DFT results

Within r2SCAN+rVV10, FrK2TaPo4 (I-42m) is found to have a volume of 43.9 Å³/atom.
Sc2PtCuGa4 (Amm2) was studied in r2SCAN, where its volume equals 16.3 Å³/atom.
triclinic C15H12N6OPbS2 (No. 2) was studied in r2SCAN+rVV10, where its volume equals 11.5 Å³/atom.
cubic CaLaPd2 (No. 225) was studied in r2SCAN, where its volume equals 23.2 Å³/atom.
monoclinic NiRhPd4 (No. 12) was studied in r2SCAN, where its volume equals 14.2 Å³/atom.
Within r2SCAN, monoclinic NiAuZn6 (No. 12) is found to have a volume of 14.1 Å³/atom.
Within r2SCAN+rVV10, orthorhombic Ba2Sb3 (No. 71) is found to have a volume of 35.7 Å³/atom.
CuFe2O4 (P4122) was studied in r2SCAN+U, where its volume equals 10.6 Å³/atom.
Within r2SCAN+rVV10, orthorhombic (NO2)SbF6 (No. 65) is found to have a volume of 12.9 Å³/atom.
Within r2SCAN, trigonal CaSnRuO6 (No. 163) is found to have a volume of 13.1 Å³/atom.
Within r2SCAN, Sc2Co3Pt (R-3m) is found to have a volume of 14.7 Å³/atom.
triclinic MgMn5Ti(PO4)6 (No. 1) was studied in r2SCAN+U, where its volume equals 12.4 Å³/atom.
Within r2SCAN+rVV10, orthorhombic La5AuSe4 (No. 71) is found to have a volume of 28.6 Å³/atom.
Within r2SCAN, monoclinic Y3Ir3Si (No. 12) is found to have a volume of 20.3 Å³/atom.
Within r2SCAN, hexagonal Zr6GeBi2 (No. 189) is found to have a volume of 22.7 Å³/atom.
Within r2SCAN, orthorhombic LuRhAl (No. 62) is found to have a volume of 18.2 Å³/atom.